ωB97M-V without VV10//ωB97X-D3(BJ) run on gaseous ZnH(NiPr2), name: (diisopropylamido)hydridozinc finished: dipole moment = 0.83 D
r2SCAN+rVV10 run on 5-layer stack of BN in Ab Bc Ab Ba Cb stacking, stacking written from the bottom layer up, anion sites capitalized (remark: not checked against measurements) finished: CB edge position (M point) vs. top vacuum level = -1.342 eV, contribution of layer 1 from the bottom to the conduction band minimum = 3 %, contribution of layer 2 from the bottom to the conduction band minimum = 27 %, contribution of layer 3 from the bottom to the conduction band minimum = 36 %, contribution of layer 4 from the bottom to the conduction band minimum = 26 %, contribution of layer 5 from the bottom to the conduction band minimum = 7 %
r2SCAN+rVV10 run on monoclinic ZrO2, space group P21/c, polar-phase (011) in-plane lattice, ε∥ = -3%, this phase in its lowest-energy epitaxial orientation finished: mean Bader charge on Zr atoms = 2.69 e, mean Bader charge on O atoms = -1.34 e
r2SCAN ΔSCF on HSE06 geometries run on amorphous InGaZnO4 with an amorphous SiO2 overlayer, Si atom (bonded to 4 O at 1.60 to 1.62 Å; 3.8 Å into the amorphous SiO2 from the interface) in a stack (remark: atoms' shifts narrowly missed their lab check; one small model of the interface; the frozen core made Si's shifts 12% too large in test molecules) finished: ΔBE(Si 2p) vs. the amorphous SiO2 interior mean = -0.03 eV
r2SCAN+rVV10 run on Si0.5Ge0.5(100)-(2×1) with its dimer atoms each bearing one Cl, etch step (*Ge)(*GeCl)(*Si)SiCl + HCl(g) → (*Ge)(*Si)SiCl2 + *GeHCl (HCl breaking the Si-Ge dimer bond), periodic surface cell, 1.22 nm² in area (remark: this method missed its lab check on barriers; one random arrangement of the alloy) finished: forward activation barrier starting from the adsorbed reactant = 1.68 eV, transition state energy with respect to the separated reactants = 1.51 eV, barrier height for the reverse reaction = 1.65 eV, overall barrier height, max(Ej − Ei) for state j after state i = 1.68 eV
scalar-relativistic ωB97M-V run on isolated neutral K–Bi diatomic system, CM-frame energies, classical scattering off the repulsive wall of the lowest electronic state found (remark: not checked against measurements) finished: momentum transfer cross-section σmt at a collision energy of 100 eV = 5.17 Å², momentum transfer cross-section σmt at a collision energy of 300 eV = 3.09 Å², momentum transfer cross-section σmt at a collision energy of 1000 eV = 1.62 Å², momentum transfer cross-section σmt at a collision energy of 3000 eV = 0.831 Å²
HSE06 run on Al-site Zn near the a-Al2O3/a-InGaZn4O7 interface, 0.9 Å deep in the a-Al2O3 layer measured from interface 1, bonded to 4 O (remark: one site in one model; this method missed its lab check) finished: Fermi contact coupling of 17O at the atom carrying the most spin, charge state 0 = -57.4 MHz
HSE06 run on 2H-aluminium nitride, carbon-on-nitrogen substitution (C_N), energetically preferred configuration in each charge state (remark: not checked against measurements) finished: (+1/0) charge transition level above the VBM at -1.5% hydrostatic volume change = 0.686 eV, (+1/0) charge transition level above the VBM at +1.5% hydrostatic volume change = 0.720 eV, ε(+1/0) − E_VBM at +2% biaxial (001) strain = 0.513 eV, thermodynamic transition level (+1/0) relative to the valence band maximum, uniaxial stress along [100] giving -1% strain, energetically preferred orientation = 0.777 eV, thermodynamic transition level (+1/0) relative to the valence band maximum, uniaxial stress along [100] giving +1% strain, energetically preferred orientation = 0.698 eV
ωB97M-V//ωB97X-D3(BJ) run on F atom loss from gaseous GeFI3 to form GeI3 (remark: not checked against measurements) finished: energy required to break the bond at T = 0 K = 4.78 eV
r2SCAN+rVV10//rev-vdW-DF2 run on reaction Ru(EtCp)2* → Ru(cyclo[C(CHCH3)CHCHCHCH])(EtCp)* + H* on Ru(0001) precovered with 5.0 O per nm², slab area 1.59 × 10⁻¹⁴ cm² per cell (remark: the same calculation in rev-vdW-DF2 missed its lab check on clean surfaces' barriers; the barrier may be too high, as the path starts above the reactants' lowest state) finished: barrier height from the adsorbed reactant to the transition state = 0.72 eV, ΔEa,app (covered − clean), with gas-phase reference states = 0.35 eV
rev-vdW-DF2 run on dissociation of adsorbed cyclo[CH2CH2CH2CH2CH] into cyclo[CH2CH2CH2CHCH]* and H* on Mo(110) (remark: not checked against measurements) finished: ΔE_rxn (species adsorbed separately) = -0.63 eV
r²SCAN run on wurtzite-type AlN with indium on 16.7% of the cation sites, filling adjoining basal planes sequentially, Al40In8N48 cell at zero stress, uniform ferroelectric switching through the h-BN-like structure (remark: the same calculation in r2SCAN+rVV10 missed its lab check; real films switch at far lower fields) finished: intrinsic switching field from the maximum slope of the energy path, forward = 37.1 MV/cm, intrinsic coercive field from the maximum slope of the switching path, backward = 37.1 MV/cm
r2SCAN+rVV10 run on centrosymmetric orthorhombic (Pbcn) HfO2 with Ce dopants on 6.25% of the metal sites, unstressed, disorder represented by a single Hf30Ce2O64 quasirandom cell finished: mean Bader charge on Ce atoms = 2.44 e, mean Bader charge on Hf atoms = 2.74 e, mean Bader charge on O atoms = -1.36 e
scalar-relativistic LDA run on isolated neutral S–Cd diatomic system, lowest-energy state found, with respect to the isolated atoms (remark: not checked against measurements) finished: interaction potential at an internuclear distance of 2 Å = -1.498 eV, interaction potential at an internuclear distance of 2.2 Å = -1.917 eV
HSE06 on r2SCAN geometries run on a-In–Ga–Zn–O with cation ratio In:Ga:Zn = 3:1:2, O atom (bonded to 1 In, 1 Ga and 1 Zn; 3.12 Å from the defect) at interstitial H (charge +1; as a hydroxyl; nearest metals Zn at 2.5 Å, In at 2.5 Å, Zn at 2.7 Å, In at 2.8 Å and Ga at 3.5 Å) (remark: such values missed their lab check; a learned potential made the glass; includes a lasting rearrangement of the glass; the sign means little, as η is near 1) finished: C_Q(¹⁷O) = -4.43 MHz
r2SCAN+rVV10 run on α-cristobalite SiO2(101) with 4.9 single silanols per nm², etch step (*O)SiF3 + HCl(g) → *OH + SiClF3(g) (HCl breaking the last Si-O back bond; once the site has reacted with 2 HF), 1.63 nm² cell finished: new oxygen–hydrogen bond length in the product = 0.98 Å
PBE0-D3(BJ)//ωB97X-D3(BJ) run on gaseous MoI4, name: molybdenum tetraiodide (remark: not checked against measurements) finished: vertical IE = 7.87 eV, AIE = 7.92 eV, adiabatic electron affinity (AEA) = 2.98 eV
PBE0-D3(BJ)//ωB97X-D3(BJ) run on intermediate species in the vapor-phase ligand exchange of Rh(CH2CHCH2)(CO)2 with SiH2Cl2 producing RhCl(CO)2 and SiH2ClCH2CHCH2, S = 0, its only reacting bonds being the original Rh–C and the newly formed Rh–Cl (remark: not checked against measurements) finished: ΔH(298 K) relative to separated reactants = 19.8 kJ mol⁻¹
r2SCAN-D4/SMD//B3LYP-D4 run on aqueous cleavage of the Si-O bond of Si(OH)-O at a corner of the cube Si8O12, whose other corners bear H (a cluster model of SiO2) by OH⁻, explicit solvation by 3 further H2O, 1 mol dm⁻³ etchant, by an associative mechanism (remark: this method missed its lab check) finished: Δ‡G at 25 °C (greatest increase from the reactants or any preceding local minimum) = 67.8 kJ mol⁻¹, log₁₀(k_TST/s⁻¹) per bond (25 °C, [etchant] = 1 M) = 0.9
ωB97M(2)//PBE0-D3(BJ) run on gas-phase reaction WO(NEt2)4 → WO(NEt2)3 + NEt2 (remark: not checked against measurements) finished: bond strength as the dissociation enthalpy at T = 298 K = 260.1 kJ mol⁻¹
optB88-vdW//rev-vdW-DF2 run on C2 adsorbed on Si-terminated TaSi2(10-12) (remark: the same calculation in rev-vdW-DF2 missed its lab check) finished: formation energy w.r.t. CH4(g) + H2(g) = 3.26 eV
r²SCAN run on a-In–Ga–Zn–O with cation ratio In:Ga:Zn = 5:1:3, O atom (bonded to 1 In and 2 Zn; to 2 In and 2 Zn without the defect; 3.71 Å from the defect) at interstitial H (charge +1; as a hydroxyl; nearest metals Zn at 2.3 Å, Zn at 2.6 Å, In at 2.6 Å, In at 2.6 Å and Ga at 2.8 Å) (remark: such values missed their lab check; a learned potential made the glass) finished: C_Q(¹⁷O) = -3.85 MHz, electric field gradient asymmetry parameter = 0.75
RPBE//rev-vdW-DF2 run on dissociation of adsorbed SiIN(CH3)2 into SiN(CH3)2* and I* on Si-terminated t-MoSi2(112) (tetragonal) (remark: not checked against measurements) finished: ΔE_rxn (species adsorbed separately) = -0.21 eV
r²SCAN run on elemental silicon (Si) (space group Fd-3m), ordered Ge-for-Si substitution (1 per 16 Si sites), neutral Si15Ge supercell, space group F-43m, uniaxial tension along [111], all other stress components relaxed finished: minimum Si–Si distance at maximum stress among atoms that are neighbors in the unstrained crystal = 2.38 Å, longest Si–Si bond length at peak stress (bonds as defined in the unstrained crystal) = 2.76 Å, shortest Si–Ge bond length at peak stress among bonds present in the unstrained crystal = 2.42 Å, maximum Si–Ge bond length at peak stress (bonds as defined in the unstrained crystal) = 2.77 Å
ωB97X-D3(BJ) run on gas-phase reaction SiCl(CH3)3 + cyclo[OSiH2OSiH2] → Si(CH3)3(OSiH2OSiH2Cl), second reactant: a molecular model of a siloxane ring of two Si; surface modeled: silica finished: entropy change from separated reactants to the transition state on the singlet potential energy surface at 298 K and 1 bar = -167.6 J/(mol K), zero-point energy correction to the activation enthalpy from separated reactants (singlet pathway) = 5.1 kJ mol⁻¹
r²SCAN run on β-Ga2O3:Y (C2/m) with [Y] = 1.6×10²¹ cm⁻³ (4.17% of the Ga sites), periodic supercell, dopant charge state q = 0, site next to 6 O, undoped r2SCAN cell parameters, site point group m, SOC not included (remark: not checked against measurements) finished: M_rms·V_cell for dopant scattering of electrons (q = 0.67 Å⁻¹, states 1.21 eV from Ec) = 43 eV Å³
a collision-limit estimate on CCSD(T)//PBE0-D3(BJ) run on gas-phase reaction SiMe2(NMe2)2 → SiMe(NMe2)2 + Me (remark: not checked against measurements) finished: log10 of the upper-bound first-order rate constant (s⁻¹) in the high-pressure limit at 200 °C = -23.0, log10 of the upper-bound first-order rate constant (s⁻¹) in the high-pressure limit at 300 °C = -15.7, log10 of the upper-bound first-order rate constant (s⁻¹) in the high-pressure limit at 400 °C = -10.6
CCSD(T)//ωB97X-D3(BJ) run on gas-phase electron-impact dissociative ionization e + SiF3(OH) → SiF3⁺ + OH + 2e (remark: not checked against measurements) finished: thermochemical threshold Eth(0 K) = 15.08 eV
r2SCAN+rVV10 run on single Ru atom adsorbed on clean TiN(100) (remark: this method missed its lab check on barriers) finished: Ed (hopping, easiest direction) = 0.377 eV
rev-vdW-DF2 on r2SCAN+rVV10 geometries run on Na (single atom) / free-standing 1L h-BN with tetravacancy (1 N + 3 adjacent atoms missing) (remark: not checked against measurements; leaving the opening costs more; this method shows no barrier at that structure) finished: activation energy for penetration of the sheet from the site where it lands = -0.02 eV
r²SCAN run on Ta2N (space group P-31m), Cu on N's site, the lowest of the inequivalent sites, rich limits set by the pure elements or spontaneous vacancies, ignoring other compounds (remark: not checked against measurements) finished: Cu impurity formation energy in the Ta-rich limit, referenced to bulk Cu = 3.23 eV, Cu impurity formation energy in the N-rich limit, referenced to bulk Cu = 6.32 eV
DD-PBE0 run on fluorine substituting for oxygen in amorphous gallium zinc oxide with Ga:Zn = 1:2, O site originally coordinated by two Ga at 1.86 and 1.87 Å and one Zn at 2.00 Å (remark: a learned potential made the glass; not checked against measurements; one site in one model) finished: incorporation energy of ½F2 into the O vacancy (initial charge 0, final charge +1, Fermi energy at the CBM, negative if exothermic) = -3.48 eV, incorporation energy of ½F2 into the O vacancy (initial charge +2, final charge +1, Fermi energy at the CBM, negative if exothermic) = -5.17 eV